compound, symmetry, system, method, result
Nb4CN2, I4/mmm, -, GGA-PBEsol, calculated band gap 0.00 eV
ordered In0.5Al0.5Sb, P3m1, -, r²SCAN0, calculated smallest direct gap 2.097 eV
zinc-blende AlP, F-43m, +2.4% biaxial strain in the (001) plane, PET-MAD-S 1.6 (machine-learned potential), volume 21.0 Å³/atom
rock salt ScN, -, "biaxial ε∥ = +2.25%, (001) plane", PW91, "density of states within about 0.2 eV of the Fermi level 0.019 states/eV per atom; energy relative to the unstrained cell 14.13 meV/atom; mean in-plane stress, positive in tension 8.536 GPa"